the (100) CoNb$_8$ surface (space group I4/mmm, #139) (4.8 Å slab) was studied in PBEsol, where its surface energy equals 2.71 J m-2.
LiCN (lithium cyanide) (space group Pnma, #62) was studied in LAK (remark: doubtful: it includes the strain energy of another functional's geometry), where its enthalpy of formation equals -0.43 eV atom⁻¹. Experimentally, LiCN (Pnma) has a formation enthalpy of -121 kJ/mol.
InAlGa2P3Sb (space group Pm) was studied in PBEsol, where its mixing energy relative to InAl$_3$P$_3$Sb and InGa$_3$P$_3$Sb in the R3m structure equals 6.087 meV per atom.
Within HSE06, the (11$\bar{2}$0) ZnCaSbH surface (space group R$\bar{3}$m, #166) (4.3 Å slab) is found to have a theoretical bandgap of 2.47 eV.
the (010) VLaOSe$_2$ surface (space group C2/m, #12) (5.8 Å slab) was studied in r2SCAN, where its surface energy equals 0.95 J m-2.
Neutral Se on the S site (site 2 of 2) in ordered PbS$_{0.5}$Se$_{0.375}$Te$_{0.125}$ (space group P$\bar{1}$, #2) (32-site supercell, all Δμ = 0 relative to the elemental phases) was studied in PBEsol, where its energy of formation equals 0.06 eV.
MoN (space group P63/mmc) was studied in PBEsol+DMFT, where its maximum PM-phase persistent d-shell moment equals 0.080 μ_B and its highest instantaneous on-site magnetic moment of the d electrons equals 1.669 μ_B.
AgRhGeS4 (space group Imma) was studied in HSE06, where its theoretical widest gap in the density of states around E$_F$ equals 1.614 eV and its theoretical occupied-unoccupied gap equals 1.614 eV.
HPb$_2$PF$_{10}$ (space group P$\bar{1}$, #2) was studied in DD-RSH-CAM, where its theoretical widest gap in the density of states around E$_F$ equals 9.266 eV and its theoretical occupied-unoccupied gap equals 9.266 eV.
A neutral Ba vacancy defect (9-fold site) in Cu$_2$Mg$_2$Ba$_3$Sb$_4$ (space group P$\bar{3}$m1, #164) (44-atom host supercell) was studied in HSE06 (remark: doubtful), where its net μ$_{spin}$ per cell equals 0.000 μ_B.
Within PBEsol, Nb$_3$ZrN$_4$ (space group P$\bar{6}$m2, #187) is found to have an enthalpy of formation of -1.45 eV atom⁻¹.
Within HSE06, ordered PbS$_{0.5}$Te$_{0.5}$ (space group R3m, #160) is found to have an atomic volume of 32.1 Å^3/atom.
Within mBEEF, the (100) surface of Na3Tl2Br5 (space group C2/m) (6.3 Å film) is found to have an E$_{vac}$ − E$_{CBM}$ of 2.98 eV.
Within PBEsol, the (10$\bar{1}$1) surface plane of CaTiO$_3$ (calcium titanate) (space group R$\bar{3}$, #148) (17.4 Å slab) is found to have a theoretical bandgap of 3.61 eV. As measured, bulk CaTiO3 (perovskite, Pnma) has a band gap of 3.56 eV.
Within WC, the (001) WTi$_3$ surface (space group Cmcm, #63) (4.4 Å slab) (remark: doubtful: it includes the strain energy of another functional's geometry) is found to have a surface energy of 2.22 J m-2.
Within HSE06, a neutral native Sr interstitial in Bi$_5$PtSr$_8$ (space group I$\bar{4}$, #82) (28-site supercell, all Δμ = 0 relative to the elemental phases) (remark: doubtful: it includes the strain energy of another functional's geometry) is found to have an energy of formation of -0.39 eV.
Cu$_3$Pt$_2$Ba (space group P6/mmm, #191) was studied in r2SCAN, where its length of lattice vector a equals 5.508 Å, its unit-cell parameter c equals 4.077 Å, its density equals 11.13 g cm⁻³, its average nearest-neighbor distance equals 2.684 Å and its mean interatomic distance between copper and its 8 nearest neighbouring atoms equals 2.670 Å.
Within PBEsol, a (10-10) film of Y3Pt2AuZn3 (about 13 Å thick) is found to have a work function φ of 3.42 eV.
AlCu$_2$Ni (space group P4/mmm, #123) was studied in HSE06, where its electronic density of states near the Fermi level (within about 0.4 eV) equals 0.315 states/eV per atom, its G$_{VRH}$ equals 56.89 GPa, its E$_{Hill}$ equals 151.5 GPa, its stiffness matrix element C11 equals 188.5 GPa, its stiffness matrix element C12 equals 152.4 GPa and its stiffness matrix element C13 equals 116.5 GPa.
Mo substituting for W in VW2CN2 (space group P-6m2) (1 in 8) was studied in r²SCAN+SOC, where its electronic density of states near the Fermi level (within about 0.4 eV) equals 0.335 states/eV per atom.
Within r2SCAN, Zn$_8$N$_4$HF$_3$ (space group C222, #21) (remark: doubtful) is found to have an orientationally averaged effective hole mass (harmonic average) of 0.918 m0.
Within r2SCAN, a neutral N vacancy defect in Sr$_6$N$_2$BiSb (space group Fm$\bar{3}$m, #225) (30-atom host supercell) is found to have an average displacement of first-nearest-neighbor atoms away from the defect site of 0.117 Å and a maximum host-atom displacement Δr$_{max}$ of 0.154 Å.
Within PET-OMat-S (machine-learned potential), a Sn-for-Ti substitution in Ti$_2$ScBa$_3$O$_9$ (space group P$\bar{3}$m1, #164) (sublattice concentration 1/4) is found to have a substitution energy E$_{sub}$ of 4.47 eV.
A Sn-for-In substitution (site 2 of 5) in GaIn$_5$As$_2$Sb$_4$ (space group Cm, #8) (sublattice concentration 1/15) was studied in SevenNet-0 (machine-learned potential), where its substitution energy E$_{sub}$ equals 0.33 eV.
Within AM05, W$_3$Ta$_3$Si$_2$Ge (space group P$\bar{6}$2m, #189) is found to have an electronic density of states near the Fermi level (within about 0.4 eV) of 0.382 states/eV per atom.
The (001) surface of FePdSb4 (space group P21/c) (12.8 Å film) was studied in TASK, where its electronic density of states near the Fermi level (within about 0.2 eV) equals 0.440 states/eV per atom.
Neutral Rh on the Cu site (site 1 of 3) in Cu$_3$RhMg$_4$ (space group P4/mmm, #123) (32-site supercell, all Δμ = 0 relative to the elemental phases) was studied in vdW-DF2 (remark: doubtful: it includes the strain energy of another functional's geometry), where its energy of formation equals -1.11 eV.
Within HSE06, a S-for-Te substitution (next to 1 Ag and 3 Ga) in AgGaTe$_2$ (silver gallium telluride) (space group R3m, #160) (sublattice concentration 1/14) is found to have an electronic density of states near the Fermi level (within about 0.4 eV) of 0.155 states/eV per atom.
Within HSE06, Cd substituting for Sr in infinite-layer SrCuO2 (space group P4/mmm) (1 in 8) is found to have an electronic density of states near the Fermi level (within about 0.4 eV) of 0.144 states/eV per atom.
A neutral Nb vacancy defect in SnNbTi$_2$ (space group P4/mmm, #123) (32-atom host supercell) was studied in PBEsol, where its electronic density of states near the Fermi level (within about 0.4 eV) equals 0.861 states/eV per atom.
GaAlPtRh$_2$IrMn$_2$ (space group I2$_1$2$_1$2$_1$, #24) was studied in HSE06 (remark: doubtful: it includes the strain energy of another functional's geometry), where its mixing energy relative to Mn$_2$IrRh$_2$PtAl$_2$ and Mn$_2$IrRh$_2$PtGa$_2$ in the P$\bar{4}$m2 structure equals -0.631 meV per atom.
A neutral N vacancy defect (site 5 of 6) in Ti$_2$HfCr$_3$N$_6$ (space group P3m1, #156) (48-atom host supercell) was studied in HSE06, where its electronic density of states near the Fermi level (within about 0.4 eV) equals 0.185 states/eV per atom, its spin polarization near the Fermi level equals -23.08 %, its net μ$_{spin}$ per cell equals 29.23 μ_B and its largest local spin magnetic moment μ$_{spin}$ equals 2.589 μ_B.